PBEsol on r2SCAN geometries run on GaP in F-43m, #216, antiphase domain boundary on (110), with in-plane displacement from the ideal configuration, n-type, carrier density 2×10²⁰ cm⁻³ (remark: not checked against measurements) finished: fault energy per unit area = 493 mJ/m²
DFT-r2SCAN run on Ti in P63/mmc, #194, intrinsic I1 fault on the (0001) plane, 3% tensile strain normal to the plane, including the work done against the constant normal stress (remark: not checked against measurements) finished: fault energy per unit area = 158 mJ/m²
LDA on r2SCAN geometries run on SiC in F-43m, #216, antiphase domain boundary on (110), after shear displacement parallel to the boundary plane, starting from the ideal structure (remark: not checked against measurements) finished: fault energy per unit area = 2073 mJ/m²
PBEsol on r2SCAN geometries run on GaN in P63mc, I2 stacking fault on (0001), under 2% tensile biaxial strain in the plane (remark: not checked against measurements) finished: fault energy per unit area = 51.5 mJ/m²
LDA on r2SCAN geometries run on Ta in Im-3m, coherent twin boundary on (112), after sliding sideways from the ideal structure, under 2% compressive biaxial strain in the plane (remark: not checked against measurements) finished: fault energy per unit area = 285 mJ/m²
DFT-r2SCAN run on the intrinsic stacking fault on (111) in a random diamond-cubic Si0.667Ge0.333 alloy, without segregation (remark: this method missed its lab check) finished: fault energy = 59.0 mJ/m²
DFT-r2SCAN run on Cu in Fm-3m, #225, (111) ISF, short supercell (remark: this method missed its lab check on alloys) finished: fault energy per unit area = 48.1 mJ/m²
HSE06 on r2SCAN geometries run on GaAs in F-43m, #216, (111) ISF, ε∥ = +2% (biaxial, in-plane, tension positive) (remark: not checked against measurements) finished: fault energy per unit area = 57.6 mJ/m²